First-principles data

ZrNbCN in P4/mmm, no. 123 by PBE (remark: without LO-TO splitting) -> maximum zone-center phonon frequency (no LO-TO splitting) 573 cm⁻¹
thortveitite-type Cd2As2O7, +1.5% biaxial strain in the (001) plane, other dimensions held by LDA -> conduction-band effective mass 0.27 m_e